r2SCAN+rVV10 gives a (101) superlattice of rutile TiO2 and SnO2 (1 and 3 cation planes in turn, stress-free, space group Pc) (remark: not checked against measurements) a Sn effective coordination number of 6, a maximum deviation of tin from its ideal crystallographic position of 0.07 Å and a maximum deviation of oxygen from its ideal crystallographic position of 0.12 Å.